Simulation summary

amorphous Co77B12Fe11 by r²SCAN (remark: a learned potential made the glass; this method failed its lab check) => lattice thermal conductivity at room temperature 0.97 W m-1 K-1